First-principles data

formula & symmetry & system & method & mean atomic volume [Å3/atom] \\
\hline
SrCaNi4F12 & C2/m & +2% biaxial strain in the (001) plane & CHGNet 0.3.0 (machine-learned potential) & 14.0 \\